Computed values

[r²SCAN] sodium selenide (space group P-3m1, no. 164): theoretical density = 2.367 g/cm3, mean distance to the closest neighbouring atom = 2.849 Å, a = 4.596 Å, average Na-site bond length (6 nearest neighbors) = 3.108 Å [measured: Na2Se (Fm-3m): density = 2.625 g/cm³ (283 K)]
[r²SCAN] Cu2Te2Se (space group C2/m, no. 12), with the lattice vectors of Ag2Te2Se: density of states within about 0.2 eV of the Fermi energy = 0.708 states/eV per atom
[HSE06] SrCa2As2 (space group P-3m1), on the lattice of SrCa2P2: computed energy gap = 2.2 eV
[PET-MAD-S 1.6+D3(BJ) (machine-learned potential)] InGaTe3 (space group Cmc21) (remark: without LO-TO splitting): highest phonon wavenumber at q = 0 (without LO–TO splitting) = 228 cm-1
[PBEsol] CrTiCN (space group R3m, no. 160), under 7.5 GPa pressure: density of states within about 0.2 eV of the Fermi energy = 0.706 states/eV per atom, ⟨vF⟩ = 2.173 10⁵ m/s, near-EF spin polarization = 40.69 %, maximum local spin moment = 0.818 μ_B
[evGW@r2SCAN] aluminum phosphide (space group P42/mnm, no. 136), ε_[001] = +1.5%, uniaxial: computed energy gap = 2.6 eV [measured: unstrained AlP (phase not stated): band gap = 2.45 eV (approximate)]
[PBEsol] BeCdSn2Sb4 (beryllium cadmium tin antimonide) (space group I-4, no. 82): lowest Γ-point phonon frequency excluding acoustic modes (imaginary reported as negative) = 42.83 cm-1
[HSE12s] Ti-Ga-Sn compound Ti4GaSn (space group P-6m2, no. 187): mean atomic volume = 17 Å³/atom
[PET-OMat-S (machine-learned potential)] Ti-Cd-In compound Ti10CdIn (space group C2/m, no. 12): E_form = 0.0 eV/atom
[HSE06] Ag2HgSnSeS3 (space group Cm, no. 8): electron effective mass = 0.11 m_0
[M06-SX] AlB3P4 (space group Cm): computed minimum direct band gap = 1.550 eV
[PBEsol] CdSiN2 (space group I-42d), -1.5% biaxial strain in the (001) plane: E_strain = 3.695 meV atom⁻¹, mean in-plane stress (negative in compression) = -3.372 GPa
[r²SCAN] radium sulfide (space group P63/mmc, no. 194): mean atomic volume = 36 Å³/atom
[CHGNet 0.3.0 (machine-learned potential)] InGaN2 (indium gallium nitride) (space group I-42d, no. 122), (001) biaxial strain, ε = +0.5%: mean atomic volume = 14 Å³/atom
[PET-OMAD-S (machine-learned potential)] half-Heusler HfPtGe (space group F-43m, no. 216), (111) biaxial strain, ε = +2.4%: mean atomic volume = 20 Å³/atom
[r²SCAN] GaAlNAs (space group R3m, no. 160), shear strain of +2.4% between the [0001] and [11-20] directions: density of states within about 0.2 eV of the Fermi energy = 0.100 states/eV per atom, orientationally averaged unscreened plasma frequency = 1.797 eV, orientation-averaged ρλ product = 71.97 10⁻¹⁶ Ω m², E_strain = 1.424 meV atom⁻¹, shear stress σs = 1.175 GPa